| crystal | system | theory | remark | result |
|---|---|---|---|---|
| Mo(110)/a-Al2O3/Mo(110) stack with 6.2 extra O atoms per nm² | Mo atom (bonded to 1 H at 1.85 Å and 10 Mo at 2.62 to 3.16 Å; bonded to the added H; 2.0 Å into the electrode from the electrode's outer plane) at interstitial H (3.3 Å into the electrode from the electrode's outer plane) in a stack | r2SCAN ΔSCF | atoms' shifts narrowly missed their lab check; one small model of the interface; the stack has a lower, rebuilt form | Fermi-level-referenced Mo 3d5/2 binding energy (calibrated with one measured line) 228.07 eV; ΔBE of Mo 3d (reference: mean line inside the electrode, defect absent) 0.00 eV |
| adsorbate-free Mo (110) facet | surface Mo atom (bonded to 10 Mo, and to 2 C of the adsorbate; 0.1 Å above the adsorbate-free surface's top heavy atom; one of 3 alike) beside intact adsorbed NiCp2, coverage 0.89 per nm² | r2SCAN ΔSCF on r2SCAN+rVV10 geometries | its lab check passed, but had no case like this; partly dissociated, with a bond stretched by over 18%; at best metastable, as a reacted form is lower | Mo 3d5/2 core-level binding energy relative to EF (calibrated against one experimental peak) 227.78 eV; XPS chemical shift of Mo 3d5/2 from the substrate component -0.11 eV; initial-state contribution to the substrate-referenced molybdenum 3d5/2 binding-energy shift -0.04 eV; screening component of the substrate-referenced molybdenum 3d5/2 binding-energy shift -0.07 eV |
| (2×2) phase of fcc-site O on Ir(111) at 1/4 ML coverage | Mo atom (in Cl3MoO; bonded to O and 3 Cl, and to O of the surface) of reacted MoOCl4 (split into Cl3MoO (on Ir and O) and Cl (on Ir)), coverage 0.98 per nm² | r2SCAN ΔSCF on r2SCAN+rVV10 geometries | its lab check passed, but had no case like this; its calibration, in a metal, may not carry over; other products may be lower; less sure for a transition metal in a compound | Mo 3d5/2 core-level binding energy relative to EF (calibrated against one experimental peak) 229.95 eV |